According to optB88-vdW//rev-vdW-DF2, HCO adsorbed on a (211) iridium surface already carrying 1.6 acetylacetonate groups per square nanometer (1.82 nm² cell, acac: acetylacetonate) (remark: the same calculation in rev-vdW-DF2 missed its lab check on clean surfaces; the layer has a lower arrangement that the search missed; the search may have missed a lower arrangement of the layer; the clean surface's cell may differ in width) has a change in adsorption energy relative to the clean surface (positive = weaker binding) of 0.03 eV.

According to PBEsol ΔSCF on r2SCAN+rVV10 geometries, a C atom (bonded to H and 2 C; one of 5 alike) of intact adsorbed SiPh(OMe)3 on bare Cu(111) (coverage 0.67 per nm²) (remark: not checked against measurements) has a core-level C 1s binding-energy shift (relative to C bonded to H and 2 C in gaseous SiPh(OMe)3, a mean over 5 such atoms, after adding the adsorbate-free surface's work function) of -0.96 eV.

According to r2SCAN + T-matrix, a W substitutional on C in 4H-SiC (4H, neutral W_C(h), relaxed off-center, W_i–V_C-like) (remark: not checked against measurements) has a lowest resonance frequency in phonon scattering from the phase shifts, including broad resonances of 3.8 THz.

At the optB86b-vdW on r2SCAN geometries level, dissolved Ni in Pd2Si in P-62m, #189 (element-rich limits at μ_i = μ_i(pure element) or where a vacancy formation energy reaches zero, other compounds neglected) (remark: not checked against measurements; this route is in doubt) shows an activation energy for interstitial diffusion at equilibrium under Pd-rich conditions, referenced to the most stable site of 2.07 eV and an activation energy for interstitial diffusion at equilibrium under Si-rich conditions, referenced to the most stable site of 2.95 eV.